* BeAu2GeSe4 (Ama2): HSE06 hybrid DFT calculated band gap 0.00 eV
* Ti2W5 (C2/m), +0.8% uniaxial strain along [010]: r2SCAN meta-GGA density of states within about 0.2 eV of the Fermi level 0.775 states/eV per atom, energy relative to the unstrained cell 0.863 meV/atom, uniaxial stress, positive in tension 2.428 GPa